At the SevenNet-0+D3(BJ) (machine-learned potential) level, HfZr2TiO8 (P2) (P2 order with 25% unlike pairs) shows an energy measured from that of the C222 ordering with an unlike-pair fraction of 100% of 0.520 meV per atom.